Calculated properties

Compound, Space group, Case, Theory, Remark, Result
TiTaN2, I41/amd, "Sb migration by the vacancy mechanism, an ordered alloy, on N's site, paired with a vacancy of N", PBEsol on r2SCAN geometries, not checked against measurements; activation energies built on it missed their lab check, "migration barrier in all three dimensions 2.78 eV; maximum saddle-point energy of the dopant-moving jumps, with the lowest dopant–vacancy pair as zero 1.74 eV"
dinickel silicide, "Pnma, no. 62", "Y diffusion via vacancies, Ni sublattice, paired with V_Ni, lattice parameters b < a < c", r²SCAN, not checked against measurements; an upper bound; activation energies built on it missed their lab check, "migration barrier E_m (∥ [100]) 1.66 eV; upper bound on the barrier to 3D long-range migration, E_m 1.89 eV; maximum saddle-point energy of the dopant-moving jumps, with the lowest dopant–vacancy pair as zero 1.06 eV"
diffusion of the pair of substitutional C and a vacancy on N sites along the (11-21) twin boundary in WC-type TaN, -, -, r²SCAN, not checked against measurements, "ΔE_m ([1-100]) 3.78 eV; ΔE_m ([11-2-6]) 4.54 eV; lowest-direction migration energy relative to bulk -0.78 eV; migration barrier in the easiest direction minus the bulk's, plus the segregation energy -2.24 eV"
tungsten hemicarbide, "P-31m, no. 162", Be interstitial migration, optB86b-vdW on r2SCAN geometries, not checked against measurements, "barrier to migration parallel to the (001) plane 2.03 eV; migration barrier in all three dimensions 2.63 eV; formation energy of the highest transition state for Be migration, referenced to bulk Be 3.62 eV"